Calculated properties

ordered Ta₀.₂Nb₀.₈N in Amm2, orthorhombic was studied in MACE-MPA-0 (machine-learned potential), where its shear modulus (VRH average) equals 174.8 GPa, its Young's modulus (Voigt–Reuss–Hill average) equals 458.6 GPa, its Poisson's ratio from the Hill-averaged bulk and shear moduli equals 0.312, its polycrystalline longitudinal elastic wave velocity v_l equals 8.212 km/s, its transverse acoustic velocity v_T in polycrystalline form equals 4.295 km/s and its Debye temperature derived from elastic moduli equals 644.9 K.
Within MACE-MPA-0 (machine-learned potential), ordered Sc₀.₅In₀.₅N in R3̄m, rhombohedral (-1% biaxial strain parallel to (0001)) is found to have an energy relative to the unstrained structure of 3.182 meV per atom and an average in-plane stress (σ_xx + σ_yy)/2 (tensile > 0) of -4.214 GPa.
Ge₅SSeTe₃ in Cm, monoclinic was studied in LDA, where its directional harmonic mean hole mass ⟨1/m_h*⟩⁻¹ equals 0.250 m_0.
AlLuSc₂O₆ in P6̄m2, hexagonal was studied in PBEsol, where its mean atomic volume equals 12 Å3/atom.
Within r2SCAN+D3(BJ), Na3AsP2H18 in P-3m1 (+1.5% biaxial strain in the (10-10) plane) (remark: doubtful: it includes the strain energy of another functional's geometry) is found to have an energy relative to the unstrained structure of 2.629 meV per atom.
A nanosheet of germanium selenide (ε_biax = +3% in plane) was studied in HSEsol, where its calculated bandgap energy equals 1.5 eV.
BiCuPCl in P3m1, trigonal was studied in PET-MAD-S 1.6+D3(BJ) (machine-learned potential), where its K_0 equals 34 GPa.
Within LDA, GaRbF₄ in I4̄m2, tetragonal is found to have an elastic constant C33 of 42.93 GPa, an elastic constant C44 of 20.78 GPa and a directional harmonic mean hole mass ⟨1/m_h*⟩⁻¹ of 3.883 m_0.